Calculated properties

C49 ZrSi₂(010)/scheelite-type CaZnF₄(001); r2SCAN+rVV10 with HSE06 band edges (remark: this method failed a lab check: a barrier's change between two metals on one substrate); φBn 0.34 eV; φBp 7.49 eV